DFT results

GeS₂ glass, reaction S-S + H2 → S-H + H-S of one molecule with one S-S bond, at one 2.06 Å bond picked for a low transition state, for a low product and as typical, with the attacked S bonded to 1 S and 1 Ge, and the leaving S to 1 S and 1 Ge at an angle of 101° to the bond, in the product
functional: r2SCAN+rVV10
remark: a learned potential made the glass
net charge on the attacked S by Bader partitioning: -0.33 e
Bader charge q(S) of the leaving atom: -0.31 e
q_Bader(attacking H of the molecule): 0.01 e
Bader charge q(H) of the transferred atom: 0.00 e